PBEsol gives Ti3SiCN3 [P4mm] a mean atomic volume of 9.1 Å^3/atom.